First-principles data

compound & symmetry & system & theory & remark & distance between the Ce-O neighbours that the load stretches most (at 30% tensile strain) [Å] & distance between the Ce-O neighbours that the load stretches most (at 32.5% tensile strain) [Å] & distance between the Ce-O neighbours that the load stretches most (at 35% tensile strain) [Å] \\
\hline
cerium(IV) oxide & Fm-3m, #225 & CaF2 prototype, tensile axis ∥ [110], all other σ$_{ij}$ = 0 & r²SCAN & past the first instability in r2SCAN & 2.846 & 2.891 & 2.937 \\